Calculated properties

Crystal	Method	Remark	Segregation energy referenced to the solute's lowest-energy site in bulk Cu (negative values favor segregation) [eV]
Au diffusion along the Σ9 (221)[1-10] STGB in fcc Cu	r2SCAN meta-GGA	this method missed its lab check	-0.23